Compound & Symmetry & Theory & Result \\
\hline
orthorhombic CdCsSe$_3$Tb & Cmcm & r2SCAN+rVV10 & C$_{44}$ 10.7 GPa; C$_{55}$ 23.8 GPa; C$_{66}$ 16.2 GPa \\
tetragonal BrIRbTl & P4/mmm & r2SCAN+rVV10 & formation energy per atom -1.29 eV atom⁻¹ \\